DFT results

compound  symmetry  system  functional  remark  net spin moment [μB per atom]
EuTe  Fm-3m  -  revPBE  -  3.50
Heusler FeCo2Ge(110) surface  -  t_film = 4.0 Å  PBE  -  1.30
intermetallic Fe2CoAl  #123  -  PBEsol  -  1.36
Ba2ReGeO6  #164  -  PBEsol  -  0.27
InCr3O4Cl4  #42  2D sheet, 1L  PBE+U  -  0.75
vanadium tin sulfide (VSnS4)  #10  -  PBE+D3(BJ)  -  0.13
intermetallic NiPt(10-10) surface  #166  t_film = 5.5 Å  PBE  -  0.60
CdO  -  (001) film, about 7 Å thick, with Cu for the outermost Cd  PBE  -  0.21
fcc Ni(111) surface  -  t_film = 6.1 Å  WC  doubtful  0.65
iron boride (FeB)  #62  (001)-oriented surface, t_film = 4.0 Å  revPBE  -  0.98
manganese vanadium indium boride (MnVInB2)  #12  -  PBE  -  0.15
K2NiF4-type Sr2CrO4(001) surface  -  t_film = 18.8 Å  PBEsol+U  -  0.29
vanadium iridium oxide (V3IrO8)  #10  -  LDA  -  0.14
Na2ReI3Br3  -  2D sheet  r2SCAN  -  0.33
intermetallic CoCu2(100) surface  #12  t_film = 12.2 Å  PBEsol  -  0.50
intermetallic CrSn2  -  (0001)-oriented film, roughly 7 angstroms thick  PBEsol  -  1.08
intermetallic Ru2CoSn  #225  -  PBE  -  0.67
intermetallic CoFe  -  (110)-oriented film, thickness ~8 Å, Ti replacing the outermost Fe atoms  PBE  -  1.08
TiNbO4  I-4m2  (100) surface, 5.9 Å film  PBE  -  0.06
titanium cobalt aluminum nitride (Ti4CoAlN2)  #187  (11-20)-oriented surface, t_film = 4.4 Å  PBEsol  -  0.06
Cr3S4-type Co3Se4(001) surface  -  t_film = 5.3 Å  rSCAN  -  0.36
intermetallic CaBeTiPb2(100) surface  #129  t_film = 4.5 Å  PBE  -  0.30
VOTe(100) surface  #65  t_film = 6.4 Å  PBE  -  0.33
CuAl2-type CrSb2  I4/mcm  (101) surface, 8.5 Å film  r2SCAN  -  1.01
intermetallic CoCu3(111) surface  #221  t_film = 8.2 Å  PBE  -  0.34
intermetallic Ti3VCo8Sn4  #221  -  PBEsol  doubtful: the smearing may have much effect on the result  0.55
manganese antimonide (Mn2Sb)  #129  (100)-oriented surface, t_film = 3.9 Å  RPBE  not the ground state  2.35
intermetallic Co2Cu2Al(110) surface  #44  t_film = 6.2 Å  rVV10  -  0.54
hexagonal Gd2O3  #164  -  WC  -  2.80
AgP2VSe6  #5  2D sheet, 2 monolayers  HSE03  -  0.20
vanadium cobalt nickel germanide (V2CoNiGe2)  #115  -  BLYP  -  0.16
VSn2S3Se3  #8  -  r2SCAN+rVV10  -  0.11